Computed values

DFT (PBEsol) predicts that YLuInF₇ in Amm2, No. 38 (remark: without LO-TO splitting) has a highest Γ-point phonon frequency of 510 1/cm. DFT (r2SCAN) gives Ga₂AlAsSb₂ in I-4m2, No. 119 (ε_[110] = -1%, uniaxial) (remark: without LO-TO splitting) a highest Γ-point phonon frequency of 272 1/cm. SevenNet-l3i5 (machine-learned potential) predicts that Cu₂Zn₄AlSi in P-6m2, No. 187 (remark: without LO-TO splitting) has a highest Γ-point phonon frequency of 321 1/cm. DFT (PBEsol) gives CsLaSeTe in R3m, No. 160 (remark: without LO-TO splitting) a highest Γ-point phonon frequency of 151 1/cm. PET-OMat-S (machine-learned potential) predicts that hcp Cd in P63/mmc (at 3 GPa) (remark: doubtful: it relaxed to a cell whose proportions differ from the given one's by over 8%; without LO-TO splitting) has a highest Γ-point phonon frequency of 141 1/cm. DFT (r2SCAN) gives Rb₂NaInF₆ in I4/m, No. 87 (+3.6% equibiaxial strain in (110)) (remark: without LO-TO splitting) a highest Γ-point phonon frequency of 501 1/cm. DFT (PBEsol) gives Pd₂Au₃In₃ in P-62m, No. 189 (remark: without LO-TO splitting) a highest Γ-point phonon frequency of 192 1/cm. DFT (r2SCAN) predicts that antiperovskite Sr₃SnO in Pm-3m, No. 221 (+2.4% equibiaxial strain in (001)) (remark: without LO-TO splitting) has a highest Γ-point phonon frequency of 270 1/cm. EAM (force field) predicts that CoNi₃ in R-3m, No. 166 (remark: without LO-TO splitting) has a highest Γ-point phonon frequency of 320 1/cm. DFT (PBEsol) gives A15 Zr₃Au in Pm-3n, No. 223 (remark: without LO-TO splitting) a highest Γ-point phonon frequency of 241 1/cm. PET-OMAD-S (machine-learned potential) predicts that Ga₂Al₂B₃P₇ in I-4m2, No. 119 (remark: without LO-TO splitting) has a highest Γ-point phonon frequency of 658 1/cm. DFT (PBEsol) gives Hf8Rh2AgAu in I4/mmm (remark: without LO-TO splitting) a highest Γ-point phonon frequency of 176 1/cm. SevenNet-0 (machine-learned potential) predicts that Co₂Fe in C2/c, No. 15 (ε_[010] = +2.4%, uniaxial) (remark: without LO-TO splitting) has a highest Γ-point phonon frequency of 246 1/cm. DFT (r2SCAN) predicts that PtSi in Pm-3m, No. 221 (remark: without LO-TO splitting) has a highest Γ-point phonon frequency of 76 1/cm. DFT (r2SCAN) gives NaFeO₃ in R-3c, No. 167 (remark: not the ground state; without LO-TO splitting) a highest Γ-point phonon frequency of 683 1/cm. DFT (PBEsol) predicts that KAlO2 in Pna21 (remark: without LO-TO splitting) has a highest Γ-point phonon frequency of 888 1/cm.